Computed values

With BEEF-vdW, we obtain for Ba11 Sr3 in C2/m a D(E) averaged from about 0.4 eV below to about 0.4 eV above EF of 1.829 states/eV per atom.
With r2SCAN+D3(BJ), we obtain for Mo_V in a sheet of Se5 V1 (1 in 6) (remark: doubtful) a D(E) averaged from about 0.4 eV below to about 0.4 eV above EF of 0.318 states/eV per atom.